r2SCAN predicts that LiCaPuO₅ [C2/c] has an electron mass (at 2° from [101]) of 2.4 m_e, an electron mass (at 7° from [10−1]) of 25 m_e and an electron mass (along b) of 25 m_e.

r2SCAN gives Sr2IrInN [P4/mmm] a states at Fermi level with spin-orbit coupling of 0.62 per eV per atom.

r2SCAN gives La₃Y₃Si₄ [Amm2] a magnetisation of 0.050 T and a spin polarisation at Fermi level of 0.0 %.

r2SCAN predicts that Sr₂Zn₃AlGe₄ [P4̄m2] has a permittivity at 633 nm (ε1) of 12 and a permittivity at 633 nm (ε2) of 18.

r²SCAN+rVV10 shifted to the HSE06 gap predicts that CsPdI₂Br₆ [C2] has a refractive index at 589 nm (at 21° from a) of 2.25, a refractive index at 589 nm (at 19° from c) of 2.29 and a refractive index at 589 nm (along b) of 2.99.

r2SCAN predicts that Mg₂RhIrO₆ [R3] has a net magnetic moment of 0.2 μB/atom.

r²SCAN+rVV10 predicts that HoSb (holmium antimonide) [Fm3̄m] has a states at the Fermi level per eV per atom of its element (Ho 5d) of 0.13, a states at the Fermi level per eV per atom of its element (Sb 5s) of 0.00 and a states at the Fermi level per eV per atom of its element (Sb 5p) of 0.089.

r²SCAN+rVV10 gives YAgTe₂ [P2₁/c] a mean electron effective mass of 0.72 m_e.

r2SCAN predicts that La3RuIn [P63/mmc] has a mean Bader basin volume (La) of 26.8 Å³, a mean Bader basin volume (Ru) of 24.5 Å³ and a mean Bader basin volume (In) of 45.8 Å³.

r²SCAN+rVV10 predicts that HgUBr3 [R-3] has an electrons per atom (filled shells, Hg 5d) of 10, a band centre from the valence band top (filled shells, Hg 5d) of -6.49 eV, an electrons per atom (filled shells, U 6d) of 1.8, an electrons per atom (filled shells, U 5f) of 3.3, a band centre from the valence band top (filled shells, U 5f) of -0.16 eV and an electrons per atom (filled shells, Br 4p) of 5.3.

r2SCAN gives Zr₂NiSn [P2₁/m] an absorption of a small sphere in water (400 to 700 nm) of 15 μm²/μm³ and an absorption of a small sphere in water (700 to 1350 nm) of 7.4 μm²/μm³.

r²SCAN shifted to the HSE06 gap predicts that Y2MoO6 [I41/acd] has an onset of direct absorption at 1 per μm of 3.80 eV, a calculated onset above band gap of 0.13 eV, an onset of direct absorption at 10 per μm of 4.65 eV, a direct absorption at 589 nm of 0.00 per μm and an efficiency of an ideal solar cell 0.5 μm thick by direct absorption of 0.2 %.

r2SCAN predicts that Ca₃Pt₃In [Cmcm] has a states at the Fermi level per eV per atom of its element (Ca 3d) of 0.23, a states at the Fermi level per eV per atom of its element (Pt 5d) of 0.18, a states at the Fermi level per eV per atom of its element (In 5s) of 0.077 and a states at the Fermi level per eV per atom of its element (In 5p) of 0.47.

r2SCAN predicts that MnAuSe2 [R-3m] has a sizes of spin moments (with spin-orbit coupling, Mn) of 3.95 μB.

r2SCAN gives La2Pd2GeP [P-6m2] a formation energy of -1.2 eV/atom.

r2SCAN predicts that Ba₃Ir₂Sn₄ [C2/m] has an absorption of a small sphere in water (400 to 700 nm) of 17 μm²/μm³ and an absorption of a small sphere in water (700 to 1350 nm) of 6.8 μm²/μm³.

r2SCAN gives Mg₃NiPd₂Ga₃ [P6̄2m] a quadrupole coupling size (Ni) of 13.1 MHz, a highest NQR line (Ni) of 6.55 MHz, a field gradient Vzz (Pd) of 0.33 ×10²¹ V/m², a field gradient's asymmetry (Pd) of 0.00, a quadrupole coupling size (Pd) of 5.30 MHz and a highest NQR line (Pd) of 1.59 MHz.

r²SCAN shifted to the HSE06 gap predicts that Li4PuO5 [I4/m] has a refractive index at long wavelengths of 2.04, an electronic permittivity of 4.14, a refractive index at 589 nm of 2.10, a birefringence at long wavelengths of 0.163, a birefringence at 589 nm of 0.177 and a Abbe number of 22.

HSE06 gives DyY₂In₃Te₆ [C2/m] (remark: 4f levels left out) a calculated least direct gap of 0.95 eV.

r²SCAN+U gives Cs₃Ag₂UBr₉ [P3̄m1] a nearest neighbours (Ag–Br) of 2.72 Å, a nearest neighbours (U–Br) of 2.79 Å and a nearest neighbours (Cs–Br) of 3.68 Å.

r2SCAN predicts that NiAsTe [P2₁/c] has a mean Bader basin volume (Ni) of 12.3 Å³, a mean Bader basin volume (As) of 20.2 Å³ and a mean Bader basin volume (Te) of 25.9 Å³.

r2SCAN predicts that La₂CuGa₃Al₄ [P4̄m2] has a field gradient Vzz (La) of -4.08 ×10²¹ V/m², a field gradient's asymmetry (La) of 0.80, a quadrupole coupling size (La) of 20.3 MHz, a highest NQR line (La) of 4.06 MHz, a field gradient Vzz (Cu) of -4.13 ×10²¹ V/m² and a field gradient's asymmetry (Cu) of 0.00.

r2SCAN predicts that MgPdAuGa [Pmmm] has a states at the Fermi level of 0.28 per eV per atom.

r²SCAN+U+rVV10 gives Co₂(TeO₃)Br₂ [Pccn] a formation energy of -1.0 eV/atom.

r²SCAN+rVV10 predicts that KPdPaSe₃ [Cmcm] has a distance to the next valence band of 0.03 eV.

HSE06 predicts that TlYGeCl₆ [P312] has a calculated band gap of 4.5 eV.

r2SCAN gives Y₂Ru₃Ge [R3̄m] a width of hyperbolic range of 0.00 eV and a mean interband ε2 from 800 to 2500 nm of 58.

r2SCAN predicts that Hf₄SnC₂S [P6̄m2] has an absorption of a small sphere in water (400 to 700 nm) of 16 μm²/μm³ and an absorption of a small sphere in water (700 to 1350 nm) of 5.6 μm²/μm³.

r²SCAN+rVV10 gives Sr2LaSe3 [C2/m] a states at the Fermi level of 0.35 per eV per atom.

r²SCAN+U predicts that AcWO4 [C2/c] has an energy above hull of 77 meV/atom and a density of 8.98 g/cm³.

r2SCAN predicts that Ti₆NbMn₂ [C2/m] has a plasma frequency of 2.98 eV, a rms Fermi velocity of 2.21 ×10⁵ m/s, a resistivity times mean free path of 13.5 ×10⁻¹⁶ Ω m², a lowest plasma frequency of 1.96 eV, a highest plasma frequency of 4.03 eV and a resistivity times mean free path along best axis of 8.03 ×10⁻¹⁶ Ω m².

r2SCAN gives fluorite-type lanthanum dihydride a states at the Fermi level per eV per atom of its element (La 5d) of 0.76, a states at the Fermi level per eV per atom of its element (La 4f) of 0.078 and a states at the Fermi level per eV per atom of its element (H 1s) of 0.006.